Computed values

* O vacancy in a stack of amorphous SiO2 sandwiched between W(110) electrodes, with an excess of 1.8 O per nm², 1.7 Å from the outermost electrode layer at interface 1, site with 1 Si + 2 W nearest neighbours, areal density 8.8×10¹³ cm⁻²: HSE06 (remark: one site in one model) Bader charge transfer from defect to electrode, in electrons gained by the electrode 0.40
* gaseous FeCl2, name: iron dichloride: PBE0-D3(BJ)//ωB97X-D3(BJ) (remark: not checked against measurements) vertical IE 10.18 eV, first adiabatic ionization energy 10.06 eV, electron affinity (vertical) 1.89 eV, electron affinity E(optimized neutral) − E(optimized anion) 1.91 eV, VDE of the anion 1.97 eV
* amorphous In-Ga-Zn oxide (In:Ga:Zn = 2:1:1), Ga atom (with a share of the trapped electrons; neighbours O at 1.85, 1.85 and 1.97 Å; nearest metal In at 2.77 Å; 5.24 Å from the defect) at interstitial H (charge -1; as a hydroxyl; nearest metals Ga at 2.4 Å, Zn at 2.6 Å, Ga at 2.6 Å, Ga at 2.6 Å and In at 2.9 Å): r2SCAN (remark: such values missed their lab check; a learned potential made the glass; the structure isn't a minimum in HSE06; metals trap two of the electrons, and in HSE06 such forms are almost never as stable as charge +1; includes a lasting rearrangement of the glass) C_Q (e²qQ/h) of ⁷¹Ga 16.5 MHz, asymmetry ηQ of the quadrupole coupling tensor 0.70
* F interstitial solute at the Sigma 5 (210) symmetric tilt grain boundary with tilt axis [001] in CsCl-type RuAl, solute coverage of one atom per 1.19 nm²: r2SCAN (remark: not checked against measurements; the host has moments that may be an artifact) Rice-Wang strengthening energy per solute atom (positive = strengthening, negative = embrittling), solute in its most stable site on either fracture surface -3.61 eV, ΔW_sep per unit area with the solute on its preferred fracture surface, at the most stable site -0.48 J/m^2, ΔE_seg,surf vs interstitial site in bulk RuAl, most stable site on either fracture surface, negative if bound -5.35 eV
* the aqueous cleavage of the B-N bond of B(OH)2-NHB(NH2)2 (a cluster model of boron nitride) by HF with H3O⁺, 3 further explicit waters, etchant at 1 mol/L, its parts already together, an alternative to the lowest path found, associative path: r2SCAN-D4/SMD//B3LYP-D4 (remark: this method missed its lab check) ΔG‡(25 °C, largest rise from reactants or any earlier minimum) 50.8 kJ mol⁻¹
* monoclinic ZrO2, Ge incorporated on the Zr sublattice, charge -1, spin 1/2, about C1 symmetry, nucleus: O with 3 Zr at 2.08 to 2.19 Å, 2.57 Å from the atom with the most spin: r2SCAN on HSE06 geometries (remark: this charge is never the stable one) CQ(¹⁷O) -1.21 MHz, ∫(ρ↑ − ρ↓) dV over the atom's Voronoi cell 0.041 electrons
* cubic Ru (space group No. 225), W substituting for Ru at the (111) coherent twin boundary: PBEsol on r2SCAN geometries (remark: not checked against measurements; the reference site may not be converged) segregation energy at the site closest to the fault plane (negative = bound) -0.027 eV, E_seg at the most stable site near the fault, negative for binding -0.042 eV
* gaseous SnCl2(NH3): PBE0-D3(BJ) central-atom-to-ligand Sn-Cl distance 2.421 Å, central-atom-to-ligand Sn-N distance 2.376 Å, IAO partial charge of the central Sn atom 0.71 e, central-atom Sn charge from Bader charge analysis 1.20 e
* amorphous InGaZnO4, O atom (neighbours Ga at 1.98 Å (which has 5 O), Zn at 2.01 Å (4 O), In at 2.11 Å (5 O), In at 2.53 Å (6 O); 2.36 Å from the defect) at interstitial H (charge 0; as H on metal; nearest metals Zn at 1.7 Å, Ga at 2.4 Å, In at 2.7 Å, Zn at 2.8 Å and Ga at 2.9 Å): r2SCAN (remark: a learned potential made the glass; the structure isn't a minimum in HSE06; this form is never the stable one in HSE06) isotropic hyperfine interaction constant of the ¹⁷O nucleus -67.0 MHz, principal value of A(¹⁷O) with the smallest magnitude -39.0 MHz, principal value of A(¹⁷O) with the second-largest magnitude -40.0 MHz, largest-magnitude ¹⁷O A-tensor principal component -122 MHz
* Hf0.5Zr0.5O2 (polar orthorhombic Pca2₁) doped with In on 12.5% of the cation sublattice and charge-balanced by vacancies on 3.12% of O sites, fully relaxed, one Hf14Zr14In4O62 special quasirandom structure (SQS), single-domain, x_1 along the long axis and x_3 along P, with P referenced to fluorite: r2SCAN+rVV10 (remark: not checked against measurements) stiffness tensor element c11 319 GPa, stiffness tensor element c22 386 GPa, stiffness tensor element c33 392 GPa, stiffness tensor element c23 137 GPa, stiffness tensor element c13 106 GPa, stiffness tensor element c12 141 GPa
* the gas-phase reaction V(NtBu)(OMe)3 → V(NtBu)(OMe)2 + OMe: a collision-limit estimate on ωB97M(2)//PBE0-D3(BJ) (remark: not checked against measurements) upper bound on log10(k∞/s⁻¹) at 200 °C -22.5, upper bound on log10(k∞/s⁻¹) at 300 °C -15.2, upper bound on log10(k∞/s⁻¹) at 400 °C -10.1
* CsCl-type TiRu: r2SCAN + Boltzmann transport with electron-phonon scattering (remark: this method missed its lab check) phonon-limited electrical resistivity at 295 K 5.21 μΩ cm, electron mean free path λ at 295 K, from the ρλ product and the phonon-limited resistivity 31.6 nm
* single Ta atom on freestanding pristine monolayer 1H-MoS2, adsorption minimum, periodically repeated 81-atom sheet: r2SCAN+rVV10 energy of the highest occupied state referenced to the atom-side vacuum level -4.99 eV, E_LUMO − E_vac (atom side) -4.31 eV
* substrate-free HfO2 film with a thickness of 6 cation layers, cut parallel to the (010) plane of the polar Pca21 crystal, polar c axis, coverage of 3 H2O per 26 Å² on each face: r2SCAN+rVV10 (remark: the same calculation in HSE06 missed its lab check; some molecules are loosely bound and turn easily; sensitive to the arrangement of H; the k-mesh can miss a band edge) bulk-referenced ionization potential on the side with the higher vacuum level 6.46 eV, IP (bulk VBM, lower-vacuum-level side) 6.42 eV
* a-InGaZnO (In:Ga:Zn = 5:1:3), O atom (bonded to 3 In and 1 Zn at 2.02 to 2.24 Å), undefected host, quenched structure no. 4: r2SCAN with semicore states (remark: such values missed their lab check; a learned potential made the glass) oxygen-17 quadrupolar coupling C_Q 1.37 MHz
* quartz (SiO2) (space group No. 154), H–vacancy complex (H_i–V_Si), charge +1, spin 1, about C1 symmetry, nucleus: H with 1 O at 0.96 Å, part of the defect, 2.85 Å from the atom with the most spin: r2SCAN on HSE06 geometries A_iso(¹H) -0.14 MHz, axial component b of the ¹H hyperfine tensor (with A∥ = a + 2b) 3.83 MHz, ∫(ρ↑ − ρ↓) dV over the atom's Voronoi cell 0.004 electrons